{"compound": "MnHfO2Br2", "space_group": "Pmm2", "system": "+3.6% uniaxial strain along [010]", "method": "rev-vdW-DF2", "lattice constant a [Å]": 3.547, "lattice constant b [Å]": 4.109, "lattice constant c [Å]": 8.473, "density [g/cm³]": 5.718, "mean distance to the nearest neighbour [Å]": 2.276, "shortest distance from Mn to its first shell of neighbours [Å]": 2.213}
{"compound": "Ga1 N3 Y2", "space_group": "P3m1", "method": "GGA-PBEsol", "electron effective mass [electron masses]": 0.28}
{"compound": "S1 Sn1", "system": "freestanding sheet, biaxial in-plane strain ε = +1.5%", "method": "BLYP", "electron affinity [eV]": 2.8}
{"compound": "NaLiH2S2", "space_group": "Pccm", "method": "PET-OMat-S (machine-learned potential)", "lowest optical phonon at the zone centre (negative if imaginary) [cm⁻¹]": 34.07}
{"compound": "Ag2 Al1 In1 O4", "space_group": "P1", "method": "LDA", "energy relative to the C2/m order [meV/atom]": -7.135}
{"compound": "Ag4 Br5 Na1", "space_group": "C2/m", "system": "(001) biaxial strain, ε = +1.6%", "method": "GGA-PBE", "volume [Å³ per atom]": 26}
{"compound": "Al1 La2 Lu1 O6", "space_group": "Pm", "system": "(001) biaxial strain, ε = +0.8%", "method": "GGA-PBE", "volume [Å³ per atom]": 17}
{"compound": "Hf1 O6 Pb2 Ti1", "space_group": "Pmm2", "system": "(001) biaxial strain, ε = -1.6%", "method": "PBE+U", "remark": "doubtful", "hole mass (harmonic mean over directions) [m_e]": 0.546}
{"compound": "C1 Pb3", "space_group": "P-4m2", "system": "(001) biaxial strain, ε = +3%", "method": "GGA-PBE", "density of states within about 0.2 eV of the Fermi level [states/eV per atom]": 0.546, "mean Fermi velocity [10⁵ m/s]": 6.434, "mean in-plane stress, positive in tension [GPa]": 1.504}
{"compound": "ordered ZnSe0.75S0.25", "space_group": "Pm-3m", "method": "MACE-MPA-0 (machine-learned potential)", "formation energy [eV per atom]": -0.4}
{"compound": "HfWGeSiO8", "space_group": "P-1", "method": "GGA-PBE", "remark": "doubtful: it includes the strain energy of another functional's geometry", "formation energy [eV per atom]": -2.3}
{"compound": "Zn5S3Se2", "space_group": "R3m", "system": "+3% biaxial strain in the (10-10) plane", "method": "Stillinger-Weber (force field)", "energy relative to the unstrained cell [meV/atom]": 13.80, "mean in-plane stress, positive in tension [GPa]": 3.431}
{"compound": "Al2 Ga1 In1 Se6", "space_group": "R3", "method": "MACE-MPA-0 (machine-learned potential)", "elastic constant C44 [GPa]": 16.55, "Poisson's ratio (Hill average)": 0.346, "longitudinal speed of sound in a polycrystal [km/s]": 4.184, "transverse speed of sound in a polycrystal [km/s]": 2.030, "elastic Debye temperature [K]": 240.7}
{"compound": "Ge1 Se6 Sn2", "space_group": "P-31m", "system": "(0001) biaxial strain, ε = -1.2%", "method": "MACE-MPA-0+D3(BJ) (machine-learned potential)", "remark": "without LO-TO splitting", "highest zone-center phonon [cm⁻¹]": 212}
{"compound": "zincblende CdS", "space_group": "F-43m", "method": "GLLB-SC", "calculated smallest direct gap [eV]": 2.228, "lab value": "band gap = 2.4 eV (sphalerite)"}
{"compound": "ordered Zr0.5Hf0.5Si", "space_group": "Pmmm", "method": "PET-OMAD-S (machine-learned potential)", "volume [Å³ per atom]": 17}